Formula  Symmetry  Theory  Number of electrons in occupied 5s states per Sn atom  Occupied Sn 5s band center relative to the Fermi level [eV]  Number of electrons in occupied 5p states per Sn atom  Occupied Sn 5p band center relative to the Fermi level [eV]
cubic TiPdCuSn  F-43m, No. 216  r2SCAN  1.4  -8.98  3.3  -4.19